HSE06 gives an interstitial nitrogen atom in monoclinic ZrO2 (P21/c) (charge +2, spin 1/2, about C1 symmetry, nucleus: Zr with 7 O at 2.02 to 2.26 Å and 1 N at 2.61 Å, 2.61 Å from the atom with the most spin) (remark: the isotropic part is numerically unsure by about 3 MHz; the isotropic part lacks core polarization) a ⁹¹Zr isotropic hyperfine coupling constant of -8.47 MHz.